Calculated properties

r2SCAN predicts that Ti2CN(10-14) (R-3m, no. 166) (slab: large) has a ΔE_S* (r2SCAN) of -0.93 eV.

r2SCAN gives Mn2Pd3(105) (I4/mmm, no. 139) (slab: large) a ΔE_S* (r2SCAN) of -1.75 eV.